r2SCAN predicts that tetragonal LiCd2AlSe4 [#82] (remark: without LO-TO splitting) has an ω_max(Γ) of 368 cm^-1.
PBEsol gives triclinic Ag2CdZn3AlGaS8 [#1] an E_form of -0.7 eV/atom.
LDA predicts that orthorhombic LuScSe2BrCl [#25] has a Voigt–Reuss–Hill shear modulus of 17.07 GPa, a modulus of elasticity (Hill average) of 43.24 GPa and a Poisson's ratio from the Hill-averaged bulk and shear moduli of 0.266.
PBEsol gives trigonal Hf3CN2 [#164] an intrinsic resistivity at 300 K of 12 μΩ-cm.
PBEsol+DMFT gives trigonal InMnGaF6 [#149] a largest screened d-shell local moment in the paramagnetic phase of 4.921 μB and a max. d-shell μ_inst of 4.929 μB.
When unstrained GaN (zincblende, F-43m) is measured, the band gap is 3.3 eV (0 K, direct). HSE12s gives zincblende gallium nitride (+2.4% biaxial strain in the (110) plane, other dimensions held) a theoretical band gap of 2.8 eV.
HSE06 predicts that monoclinic molybdenum diarsenide (MoAs2) [#12] (started as C2) (remark: doubtful: it includes the strain energy of another functional's geometry) has an E − E(C2/m) of 0.02 meV/atom.
PBEsol predicts that orthorhombic BeZn4SeTe4 [#44] (+1.5% biaxial strain in the (100) plane, other dimensions held) (remark: without LO-TO splitting) has an ω_max(Γ) of 454 cm^-1.
r²SCAN+SOC predicts that rhombohedral Ga5PSb4 [#160] has an average DOS within approximately ±0.2 eV of the Fermi level of 0.019 states/eV per atom.
MACE-MPA-0+D3(BJ) (machine-learned potential) gives monoclinic Ba2SrCaO4 [#10] a cell volume per atom of 18 Å^3/atom.
WC predicts that trigonal KRbTeSe [#156] has a cell volume per atom of 40 Å^3/atom.
PBEsol gives tetragonal Sc2SbTe [#123] an intrinsic resistivity at 300 K of 25 μΩ-cm.
PBEsol gives monoclinic LiLu2RuO6 [#14] (-1.6% uniaxial strain along [010]) a lowest optical-branch frequency at the BZ center (negative for an imaginary mode) of 55.58 cm^-1.
r2SCAN gives tetragonal Ba2Cu [#139] an average DOS within approximately ±0.2 eV of the Fermi level of 0.818 states/eV per atom and an average electron speed at the Fermi level of 4.105 10⁵ m/s.
HSE06 predicts that rhombohedral Ga3B2NAs4 [#160] has an average DOS within approximately ±0.2 eV of the Fermi level of 0.036 states/eV per atom.
r2SCAN predicts that rhombohedral Ga2Al3P2As3 [#160] has a theoretical Eg^dir of 1.709 eV.
PBEsol predicts that tetragonal CsRbK4Te2H2 [#139] (-4.5% uniaxial strain along [110], other dimensions held) (remark: without LO-TO splitting) has an ω_max(Γ) of 853 cm^-1.
PBEsol gives orthorhombic Ni5Pb [#65] (remark: without LO-TO splitting) an ω_max(Γ) of 258 cm^-1.
PET-OMat-S (machine-learned potential) predicts that tetragonal V8Au [#139] (+1% biaxial strain in the (001) plane) has an E_strain of 1.949 meV/atom and an avg. in-plane stress (+ = tension) of 2.218 GPa.
HSE06 gives orthorhombic In3AlSb4 [#38] an E_form of -0.2 eV/atom.
rVV10 gives monoclinic TlCl2Br [#8] (remark: doubtful) a harmonic mean of the directional hole effective masses of 2.580 m₀.
When KGaSnS4 (cubic, Pa-3) is measured, the band gap is 2.1 eV. DD-RSH-CAM gives tetragonal KGaSnS4 [#82] a theoretical Eg^dir of 4.405 eV.
PBEsol gives orthorhombic InGaPSb [#31] a cell volume per atom of 27 Å^3/atom.
HISS gives C15 NbCr2 [#227] (+0.5% biaxial strain in the (001) plane) (remark: without LO-TO splitting) an ω_max(Γ) of 423 cm^-1.